First-principles data

According to transition-state theory on rev-vdW-DF2//r2SCAN+rVV10, the reaction Mo(CO)6 → Mo(CO)5* + CO on β-phase Si3N4(0001) covered by 6.0 OH and 6.0 NH per nm² (1.50 nm² cell, gas at 10 Pa) (remark: this method missed its lab check on sticking probabilities; the slab has a lower form) has a log10(r_net / s⁻¹) per site at 150 °C, competing reactions neglected of -12.9, a log10(r_net / s⁻¹) per site at 250 °C, competing reactions neglected of -10.4, a log10(r_net / s⁻¹) per site at 350 °C, competing reactions neglected of -8.7 and a log10(r_net / s⁻¹) per site at 450 °C, competing reactions neglected of -7.5. At the transition-state theory on rev-vdW-DF2//r2SCAN+rVV10 level, the reaction Ru(EtCp)2 → C14H17Ru* + H* (by C-H scission; Ru(EtCp)2 = bis(ethylcyclopentadienyl)ruthenium) at a full inhibitor layer of hexafluoroacetylacetone (enol) (bound by Hhfac → C5HO2F6* + ½ H2; 2.5 per nm²), less one molecule per cell, on bare Ru(0001) (1.57 nm² cell, gas at 10 Pa) (remark: not checked against measurements; assumes that the H is carried off; with estimated vibrations) shows a log10(r_net / s⁻¹) per site at 150 °C, competing reactions neglected of 4.2, a log10(r_net / s⁻¹) per site at 250 °C, competing reactions neglected of 4.1 and a log10(r_net / s⁻¹) per site at 350 °C, competing reactions neglected of 4.1. At the transition-state theory on rev-vdW-DF2//r2SCAN+rVV10 level, the reaction [C2H5S]* + Ru(EtCp)2 → EtCp* + [C2H5S]Ru(EtCp) (Ru(EtCp)2 = bis(ethylcyclopentadienyl)ruthenium) at a full inhibitor layer of ethanethiol (bound by EtSH → C2H5S* + ½ H2; 6.1 per nm²) on bare Cu(111) (1.48 nm² cell, gas at 10 Pa) (remark: not checked against measurements; a higher saddle may lie on the way; a surface atom is drawn up, over an unknown barrier; an inhibitor lifts off the surface, over an unknown barrier; from a constrained structure, not a true saddle; with estimated vibrations) shows a log10(r_net / s⁻¹) per site at 150 °C, competing reactions neglected of -44.2, a log10(r_net / s⁻¹) per site at 250 °C, competing reactions neglected of -35.1 and a log10(r_net / s⁻¹) per site at 350 °C, competing reactions neglected of -29.0. According to transition-state theory on r2SCAN+rVV10, the reaction [C4H9S]* + Mo(cht)(CO)3 → [C4H9S]Mo(cht)(CO)2* + CO (Mo(cht)(CO)3 = tricarbonyl(cycloheptatriene)molybdenum) at a full inhibitor layer of butanethiol (bound by BuSH → C4H9S* + ½ H2; 5.6 per nm²), less one molecule per cell, on bare TiN(100) (1.78 nm² cell, gas at 10 Pa) (remark: not checked against measurements; a higher saddle may lie on the way; a spectator ligand has slipped on or left its metal; from a constrained structure, not a true saddle; the reference layer relaxed to a lower form; the true top may be higher; with estimated vibrations) has a log10(r_net / s⁻¹) per site at 150 °C, competing reactions neglected of -31.4, a log10(r_net / s⁻¹) per site at 250 °C, competing reactions neglected of -26.0 and a log10(r_net / s⁻¹) per site at 350 °C, competing reactions neglected of -22.3.